Simulation summary

a hexagonal In<sub>3</sub>AgPt<sub>2</sub>Y<sub>3</sub>(10-10) slab (P-62m) (slab thickness = 20.0 Å) was studied in LDA, where its E<sub>vac</sub> − E<sub>F</sub> equals 3.7 eV.
The Ag<sub>i</sub><sup>0</sup> defect in tetragonal BiAgPd<sub>6</sub> (P4/mmm) (32-atom supercell, referenced to the pure elements) was studied in r²SCAN, where its E<sub>f</sub> equals 3.7 eV.
an AlB2-type magnesium diboride(10-11) slab (P6/mmm) (slab thickness = 8.5 Å) was studied in HSEsol, where its electronic density of states near the Fermi level (within about 0.2 eV) equals 0.199 states/eV per atom.
orthorhombic Al<sub>5</sub>Pt<sub>2</sub>Ta (Fmmm) was studied in r²SCAN, where its theoretical density equals 9.575 g/cm³, its average distance from each atom to its closest neighbor equals 2.595 Å and its Ta–neighbour distance averaged over the 12 closest atoms equals 2.840 Å.
Within r²SCAN, the Cr<sub>Ti</sub> defect (3-fold site) in hexagonal titanium monoxide (TiO) (P-62m) (substitution level 1/18) is found to have a lattice parameter a of 4.983 Å, a length of lattice vector c of 2.860 Å, a ⟨d<sub>NN</sub>⟩ (dopant site, 3-fold coordination) of 1.978 Å and a relative change in volume per atom of -0.070 %.
tetragonal In<sub>6</sub>Pt<sub>4</sub>Ba (I-42m) was studied in r2SCAN+SOC, where its formation energy equals -0.7 eV atom⁻¹.
The V<sub>F</sub><sup>0</sup> defect (1-fold site) in monoclinic thallium tetrafluoroaluminate (TlAlF<sub>4</sub>) (C2/c) (24-atom host supercell) was studied in r²SCAN, where its mean outward displacement of first-shell atoms from the defect site equals 0.208 Å and its maximum change in position of a host atom equals 0.608 Å.
Within rev-vdW-DF2, Si substituting for C (next to 6 Hf) in Hf2Ta4C5 (C2/m) (1 in 15) (remark: doubtful: it includes the strain energy of another functional's geometry) is found to have a substitutional energy of 1.6 eV.